DFT results

1. amorphous gallium zinc oxide with an atomic Ga:Zn ratio of 2:1, O atom (of a hydroxyl; neighbours Ga at 1.98 Å (which has 4 O), Zn at 2.04 Å (4 O), Zn at 2.05 Å (4 O); H at 0.974 Å; 0.97 Å from the defect) at an O vacancy holding two H (charge +2; as one H on metal and a hydroxyl; the missing O was bonded to 3 Ga; nearest metals Ga at 1.6 Å, Ga at 2.0 Å, Ga at 2.3 Å, Zn at 3.1 Å and Ga at 3.2 Å): LAK ΔSCF on r²SCAN geometries (remark: a learned potential made the glass; without the cell's charged background, about 0.2 eV higher per unit of positive charge) core-level O 1s binding-energy shift (relative to its element's mean in the defect-free film) 2.14 eV
2. gas-phase dissociation SiH(NsBu2) → Si(NsBu2) + H: r²SCAN-D4//ωB97X-D3(BJ) (remark: not checked against measurements) bond dissociation energy at 0 K 3.09 eV
3. Si(100)(2×1) with 0.5 ML OH and 0.5 ML H paired on each dimer, with OH confined to one side of the row, surface O atom (bonded to H and Si, and to Mg of the adsorbate; donating an H bond to O; level with the adsorbate-free surface's top heavy atom) beside intact adsorbed MgCp2, areal coverage of 0.85 per square nanometer: PBEsol ΔSCF on r²SCAN+rVV10 geometries (remark: its lab check passed, but had no case like this) core-level O 1s binding energy (from the vacuum level of the adsorbate-free surface, calibrated to one measured line) 536.64 eV
4. Be + Cs system (two neutral atoms in free space), lowest-energy electronic solution found, vs. two non-interacting atoms: scalar-relativistic r²SCAN (remark: not checked against measurements) interaction energy (1.5 Å apart) 10.40 eV, interaction energy (1.6 Å apart) 7.460 eV, interaction energy (1.8 Å apart) 4.113 eV, interaction energy (2 Å apart) 2.566 eV, interaction energy (2.2 Å apart) 1.649 eV, interaction energy (2.4 Å apart) 0.863 eV